First-principles data

formula & space group & case & functional & remark & result \\
\hline
VRh & P2/m, #10 & -1% (001) biaxial strain & r²SCAN & - & longest center-to-vertex distance in the V coordination polyhedron 2.800 Å; strain perpendicular to the (001) plane 0.795 % \\
BaRh2Sn & R-3m & +1.5% uniaxial strain along [0001], other dimensions held & PET-OMAD-S (machine-learned potential) & without LO-TO splitting & top zone-centre optical mode 218 cm⁻¹ \\